First-principles data

compound; symmetry; theory; result; measured
Li3ScTi2S6; P-1, no. 2; r²SCAN; "electron mass (at 17° from [1−11]) 0.81 m_e; electron mass (at 19° from b) 1.1 m_e; electron mass (at 14° from [10−1]) 3.3 m_e"; -
EuV2PoO8; I-4m2; r²SCAN; "electron mass (in the ab plane) 11 m_e; electron mass (along c) 1.5 m_e"; -
K2SrSnSe4; I-42m; r²SCAN+rVV10; "electron mass (in the ab plane) 0.40 m_e; electron mass (along c) 0.35 m_e"; -
TiNbO4; P-1, no. 2; r²SCAN+U; "electron mass (at 20° from [111]) 1.3 m_e; electron mass (at 23° from [1−11]) 2.4 m_e; electron mass (at 14° from [10−1]) 2.9 m_e"; -
Mg6ZnFeO8; P4/mmm; r²SCAN+U; "electron mass (in the ab plane) 0.36 m_e; electron mass (along c) 0.40 m_e"; -
TlSn2(PO4)3; R-3c, no. 167; r²SCAN; "electron mass (in the ab plane) 0.57 m_e; electron mass (along c) 0.54 m_e"; -
Y2HfO5; C2/c, no. 15; r²SCAN; "electron mass (along b) 1.1 m_e; electron mass (along c) 3.1 m_e; electron mass (normal to the bc plane) 16 m_e"; -
K5AgCl6; C2/m, no. 12; r²SCAN+rVV10; "electron mass (normal to the ab plane) 0.49 m_e; electron mass (along a) 0.50 m_e; electron mass (along b) 0.52 m_e"; -
C7H8Cl2O4; C2, no. 5; r²SCAN+rVV10; "electron mass (at 18° from the normal to the bc plane) 4.4 m_e; electron mass (along b) 13 m_e; electron mass (at 18° from c) 26 m_e"; -
La2ReO5; I4/m, no. 87; r²SCAN; "electron mass (in the ab plane) 7.2 m_e; electron mass (along c) 2.5 m_e"; -
KNaPdH4; I-4m2; r²SCAN; "electron mass (in the ab plane) 0.71 m_e; electron mass (along c) 0.57 m_e"; -
LiGa(SeO4)2; C2/m; r²SCAN; "electron mass (along b) 0.37 m_e; electron mass (at 15° from a) 0.64 m_e; electron mass (at 15° from the normal to the ab plane) 0.81 m_e"; -
K2PtO3; P63/mcm, no. 193; r²SCAN; "electron mass (in the ab plane) 7.1 m_e; electron mass (along c) 1.2 m_e"; -
HfZrO4 (HZO); I41md, no. 109; r²SCAN; "electron mass (in the ab plane) 1.2 m_e; electron mass (along c) 0.79 m_e"; -
NaAcCd2O4; I4/mmm, no. 139; r²SCAN; "electron mass (in the ab plane) 0.19 m_e; electron mass (along c) 0.18 m_e"; -
C20H16Br2CuN8S2; P-1, no. 2; r²SCAN+rVV10; electron mass (along [110]) 3.2 m_e; -
chalcopyrite copper aluminum disulfide; -; r²SCAN; "electron mass (in the ab plane) 0.34 m_e; electron mass (along c) 0.61 m_e"; electron mass = 0.12 m_e (single crystal, exciton reflectivity analysis)
InSiP3; Pnma, no. 62; r²SCAN; "electron mass (along a) 0.25 m_e; electron mass (along b) 0.55 m_e; electron mass (along c) 0.80 m_e"; -
C20H14F2N2; P21/c, no. 14; r²SCAN+rVV10; "electron mass (along c) 0.68 m_e; electron mass (along b) 15 m_e; electron mass (normal to the bc plane) 20 m_e"; -
UAs2O6; C2/m, no. 12; r²SCAN+rVV10; electron mass (along b) 6.1 m_e; -
MgScO(BO3); Pmc21, no. 26; r²SCAN; "electron mass (along a) 0.74 m_e; electron mass (along c) 2.7 m_e"; -
Li8Be5(BO3)6; P-1; r²SCAN; "electron mass (at 6° from [011]) 0.50 m_e; electron mass (at 5° from the normal to the bc plane) 0.81 m_e; electron mass (at 4° from [01−1]) 0.87 m_e"; -
K3Cu3Nb2Se8; C2/c, no. 15; r²SCAN+rVV10; "electron mass (along b) 2.0 m_e; electron mass (at 20° from [101]) 6.2 m_e; electron mass (at 11° from [10−1]) 20 m_e"; -
CaSc2HfO6; R3, no. 146; r²SCAN; "electron mass (in the ab plane) 3.3 m_e; electron mass (along c) 7.1 m_e"; -
Mg2MnAsO6; P1; r²SCAN+U; "electron mass (at 2° from c) 2.4 m_e; electron mass (at 3° from a) 7.7 m_e; electron mass (at 3° from the normal to the ac plane) 26 m_e"; -
TlDyCdCl6; P-31c, no. 163; r²SCAN+rVV10; "electron mass (in the ab plane) 0.62 m_e; electron mass (along c) 1.5 m_e"; -
Sr2SnSe3; P-3m1, no. 164; r²SCAN+rVV10; "electron mass (in the ab plane) 0.23 m_e; electron mass (along c) 0.94 m_e"; -
Ce2Br5; P21/m, no. 11; r²SCAN+U; electron mass (along b) 32 m_e; -
Ag2Pd(NO2)4; P21/c, no. 14; r²SCAN; "electron mass (along a) 3.1 m_e; electron mass (normal to the ab plane) 9.8 m_e; electron mass (along b) 12 m_e"; -
BaAg2TiS4; I222, no. 23; r²SCAN; "electron mass (along c) 0.52 m_e; electron mass (along a) 2.7 m_e; electron mass (along b) 3.0 m_e"; -
NaEuSiO4; Pnma, no. 62; r²SCAN; "electron mass (along b) 12 m_e; electron mass (along a) 18 m_e; electron mass (along c) 48 m_e"; -
FrAsH; C2/m, no. 12; r²SCAN+rVV10; "electron mass (along b) 0.32 m_e; electron mass (at 31° from [101]) 0.33 m_e; electron mass (at 14° from [10−1]) 0.37 m_e"; -